PBEsol ΔSCF on r²SCAN geometries predicts that the N-vacancy pair (N<sub>O</sub>–V<sub>Al</sub>) in rhombohedral lanthanum aluminium oxide (charge +2, atom: Al with 5 O at 1.78 to 1.88 Å, 3.6 Å from the defect) (remark: such values missed their lab check, which had only other elements) has an Al 2p core-level shift relative to the perfect crystal of 0.42 eV.
HSE06 ΔSCF on r²SCAN geometries gives the Al-Ge pair (Al<sub>La</sub>–Ge<sub>La</sub>) in A-type lanthanum sesquioxide (charge -1, atom: Al with 4 O at 1.77 to 1.83 Å, part of the defect) (remark: such values missed their lab check, which had only other elements) an Al 2p BE shift referenced to the aluminum-on-lanthanum defect with charge 0 of -0.18 eV.